{"compound": "Zn2SnO4", "space_group": "Cmmm", "system": "P substituting for O (3-fold site), 1 in 16", "method": "r2SCAN", "substitution energy [eV]": 4.85}
{"compound": "Cu2Ti3CrS8", "space_group": "R-3m", "system": "antimony incorporated on the sulfur sublattice (Sb_S) (next to 1 Cu and 3 Ti), 1 in every 16 substituted", "method": "r2SCAN", "remark": "not the ground state", "substitution energy [eV]": 2.78}
{"compound": "ThTa2O7", "space_group": "C2/m", "system": "nitrogen incorporated on the oxygen sublattice (N_O) (site 1 of 7), 1 in every 28 substituted", "method": "HSE06", "remark": "doubtful: it includes the strain energy of another functional's geometry", "substitution energy [eV]": 5.23}
{"compound": "VMoO5", "space_group": "P4/n", "system": "Na substituting for Mo, 1 in 4", "method": "r2SCAN", "remark": "doubtful: it includes the strain energy of another functional's geometry", "substitution energy [eV]": 4.51}
{"compound": "Ca2TeF2", "space_group": "I4/mmm", "system": "lanthanum incorporated on the calcium sublattice (La_Ca), 1 in every 10 substituted", "method": "PBEsol", "substitution energy [eV]": 0.97}
{"compound": "Mn3ZnC2", "space_group": "P63/mmc", "system": "nickel incorporated on the manganese sublattice (Ni_Mn) (3-fold site), 1 in every 24 substituted", "method": "HSE06", "remark": "doubtful: it includes the strain energy of another functional's geometry", "substitution energy [eV]": 0.17}
{"compound": "NaBeSb", "space_group": "P63/mmc", "system": "selenium incorporated on the antimony sublattice (Se_Sb), 1 in every 8 substituted", "method": "vdW-DF3-opt1", "substitution energy [eV]": -0.26}
{"compound": "rutile SnO2", "space_group": "P42/mnm", "system": "Mg substituting for Sn, 1 in 8", "method": "r2SCAN", "substitution energy [eV]": 2.33}